Simulation summary

DFT-r2SCAN run on TiCo2Pd (space group No. 123) finished: on-site magnetic moment m_Ti = -0.68 μ_B, on-site magnetic moment m_Co = 1.50 μ_B